Calculated properties

formula	space group	system	experimental value	functional	remark	result
Ta2Ti3Ni	R-3m	-	-	DFT-HSE06	-	average DOS within approximately ±0.2 eV of the Fermi level 0.445 states/eV per atom
zinc-blende boron antimonide	-	-	-	DD-r2SCANH	-	calculated Eg 1.23 eV
Sb2S2Se	R-3m	at 4.5 GPa	-	r2SCAN+rVV10	-	mean atomic volume 23.1 Å^3/atom
SnHfO4	P2/c	-	-	DFT-PBEsol	without LO-TO splitting	highest-frequency Γ mode without LO–TO splitting 759 cm⁻¹
calcium cyanamide	R-3m	-	formation enthalpy = -83.8 kcal/mol, or -0.908 eV/atom (298 K)	optB88-vdW	doubtful: it includes the strain energy of another functional's geometry	E_f -1.14 eV/atom
PbPt5	Cmmm	-	-	DFT-HSE06	-	average DOS within approximately ±0.2 eV of the Fermi level 0.457 states/eV per atom; isotropic shear modulus μ (Hill approximation) 46.34 GPa; polycrystalline Young's modulus (Hill) 129.7 GPa; VRH Poisson's ratio 0.399; longitudinal sound velocity vl (polycrystalline) 3.719 km s⁻¹; transverse elastic wave velocity in the polycrystal 1.522 km s⁻¹
NiScLiSi	F-43m	+2.4% equibiaxial strain in (001), other strain components zero	-	Hartree-Fock	without LO-TO splitting	highest-frequency Γ mode without LO–TO splitting 413 cm⁻¹
PtTe5	Cmmm	at 1.5 GPa	-	r2SCAN+rVV10	-	average DOS within approximately ±0.2 eV of the Fermi level 0.312 states/eV per atom